* CHF₃ on the OH/H-terminated Si₀.₅Ge₀.₅(100) surface (OH on each dimer's Si, H on its Ge, on alternate sides of the row), adsorbed as the whole molecule, 0.82 per square nanometre: r2SCAN+rVV10 (remark: one random arrangement of the alloy) length of the shortest O-H···F H-bond, measured from the surface H atom to the acceptor 2.16 angstrom, largest C-F bond length change upon adsorption 0.012 angstrom, largest C-H bond length change upon adsorption -0.004 angstrom
* acetylacetone (enol) adsorbed on zinc-blende ZnS(110), with one H2S for each top Zn, a third of them split into SH and H, adsorbed as the whole molecule, 0.82 per square nanometre: r2SCAN+rVV10 length of the shortest S-H···O H-bond, measured from the surface H atom to the acceptor 1.78 angstrom, largest O-H bond length change upon adsorption -0.016 angstrom, largest C-O bond length change upon adsorption 0.012 angstrom, largest change in d(C–C) from the free to the adsorbed molecule -0.010 angstrom
* hexafluoroacetylacetone (enol) adsorbed on GaN(0001), with OH on three in four of the top Ga atoms and H2O on the rest, adsorbed as the whole molecule, 0.95 per square nanometre: r2SCAN+rVV10 (remark: the slab has an unscreened polarization field; the surface is metastable, as it has a lower form; at best metastable, as a reacted form is lower in r2SCAN+rVV10) d_min(H···O) of O-H···O hydrogen bonds, adsorbate H to acceptor 1.38 angstrom, largest O-H bond length change upon adsorption 0.063 angstrom, largest C-O bond length change upon adsorption -0.014 angstrom, largest change in d(C–C) from the free to the adsorbed molecule 0.010 angstrom